Within HSE06+rVV10 on r²SCAN+rVV10 geometries, Li adatom on free-standing single-layer 1H-MoS₂ under 2% biaxial tensile strain, with one S vacancy in the top face and one in the bottom face as close as possible (remark: the same calculation in r2SCAN+rVV10 missed its lab check) is found to have an E_ads at the most favorable site, referenced to the isolated atom, positive for binding of 2.97 eV and an energy relative to an adatom on the pristine sheet at its deepest site of -0.68 eV.
Within rev-vdW-DF2, a 4-layer stack of InSe in AbbA BccB CbbC BccB stacking (anion positions in capital letters, lowest atomic plane first) (remark: not checked against measurements) is found to have a lattice constant (fixed at the monolayer value) of 4.035 angstrom, an interlayer binding energy per unit area per interface of 15.63 meV Å⁻², a change in electrostatic potential from the bottom vacuum to the top vacuum of -8.5 mV and an out-of-plane 2D polarization (positive upward) of -0.075 pC/m.
Within optB88-vdW//rev-vdW-DF2, the reaction Ir(CH2CHCH2)2* + H* → Ir(CH2CHCH2)* + CH3CHCH2* on Ir(111) (remark: the same calculation in rev-vdW-DF2 missed its lab check; the barrier may be far too high, as the path may not begin at the reactant's lowest pose) is found to have an activation energy Ea (reference: reactants adsorbed separately) of 1.19 eV.
the reaction Mo(C6H6)* + O* → Mo(cyclo[CCHCHCHCHCH])* + OH* on Mo(321) was studied in r²SCAN+rVV10//rev-vdW-DF2 (remark: the same calculation in rev-vdW-DF2 missed its lab check; the barrier may be far too high, as the path may not begin at the reactant's lowest pose), where its activation energy Ea (reference: reactants adsorbed separately) equals 1.67 eV.
The reaction O-H* + HfCl4 → O-HfCl3* + HCl at a full inhibitor layer of acetic acid (bound by AcOH + OH* → C2H3O2* + H2O; 3.9 per nm²), less one molecule per cell, on amorphous Ta2O5 with 4.7 OH per nm² (1.27 nm² cell, gas at 10 Pa) was studied in transition-state theory on rev-vdW-DF2//r²SCAN+rVV10 (remark: not checked against measurements; one patch of a glass that a learned potential made; other bonds change too; the slab has a lower form; with estimated vibrations), where its lg(r_net / s⁻¹) per site, competing pathways excluded, T = 150 °C equals 4.2, its lg(r_net / s⁻¹) per site, competing pathways excluded, T = 250 °C equals 4.1 and its lg(r_net / s⁻¹) per site, competing pathways excluded, T = 350 °C equals 4.1.
Within ωB97M-V//r²SCAN+rVV10, the Cl₂ adsorption complex on OH-covered amorphous SiO₂, with 4.1 OH groups/nm² (adsorbed without dissociation, 0.69/nm²) (remark: the same calculation in r2SCAN+rVV10 missed its lab check; one small patch, and a learned potential made the glass; the surface is metastable, as it has a lower form) is found to have an Ead (negative values indicate attraction to the surface) of -0.42 eV.
Within HSE06 ΔSCF on r²SCAN+rVV10 geometries, a C atom (in CH3O; bonded to 3 H and O) of reacted MeOH (split into CH3O (on Ga) and H (on N)) on bare GaN(10-10) (coverage 1.01 per nm²) (remark: not checked against measurements; other products may be lower) is found to have a C 1s CLS (reference: C bonded to 3 H and O in gas-phase MeOH) of -2.29 eV.
Within HSE06 (partly with r²SCAN force constants) + T-matrix and Boltzmann transport, Zn-site B in wurtzite ZnO (defects of charge +1 at 1×10²⁰ cm⁻³, 300 K, single-mode relaxation time approximation, no scattering by free electrons or holes) (remark: the same calculation in r2SCAN missed its lab check on dopants that give free carriers; the defect's scattering is probably a little low) is found to have a phonon frequency at 50% cumulative lattice thermal conductivity of 1.8 THz and a mean free path below which phonons carry 50% of the heat of 180 nm.
Ta in an interstitial position in YAG (Y₃Al₅O₁₂) was studied in DD-RSH-CAM (remark: a lower state may be missing; spin-orbit coupling matters here, and is left out; less sure for a partly filled d or f shell; an unsure finite-size correction; the host's gap may be too wide; this method missed its lab check), where its (5+/4+) transition level above the valence band equals 4.10 eV and its (5+/4+) transition level below the conduction band equals 3.98 eV.
Within HSE06 ΔSCF on r²SCAN+rVV10 geometries, a C atom (in C5H8O2; bonded to O and 2 C, and to Si of the surface) of reacted acetylacetone (enol) (inserted into a surface Si-Si bond) on dimerized Si(100) (2×1) fully covered by NH₂/H pairs, one per dimer, with the NH₂ groups in line along one side of the row (surface concentration Γ = 0.85 nm⁻²) (remark: not checked against measurements; other products may be lower) is found to have a C 1s core-electron binding energy shift (ΔCEBE) relative to C attached to O and 2 C in gas-phase 2,4-pentanedione, with bond lengths to heavy atoms of 1.25, 1.43 and 1.50 Å of -2.72 eV.
A surface Ru atom (bonded to 9 Ru, and to Cl of the adsorbate; level with the adsorbate-free surface's top heavy atom; one of 5 alike) beside reacted SiMeCl3 (split into CH3Cl2Si (on Ru) and Cl (on Ru)) on adsorbate-free Ru (0001) facet (surface concentration Γ = 0.99 nm⁻²) was studied in r²SCAN on r²SCAN+rVV10 geometries (remark: other products may be lower), where its Bader atomic charge q(Ru) in the electronic ground state equals 0.08 e and its atoms-in-molecules (AIM) charge on Ru with the core vacancy present and its charge counted equals -0.21 e.
Within RPBE//r²SCAN+rVV10, the reaction In* + H(Me2amd)(g) → In(Me2amd)* + H* (on O) (Me2amd = N,N'-dimethylacetamidinate) at a top In atom (originally bonded to 5 O) on bare bixbyite In₂O₃(111) surface (A = 1.78 nm² per surface cell) (remark: not checked against measurements) is found to have a reaction energy of the ligand's uptake of -0.20 eV.